DFT results

Task: estimate the ωB97M-V/SMD//B3LYP-D4 with no outer waters result for [Sb(HO2)(OH)5]⁻ in aqueous solution (octahedral, singlet, ligand bound by 1 O, protonated at O; ligand, in any protonation state: peroxide).
Answer: Sb–O(ligand) Wiberg bond index 0.48, smallest WBI between Sb and coordinated OH⁻ 0.55 and highest Wiberg bond index (WBI) between Sb and a hydroxide ligand 0.59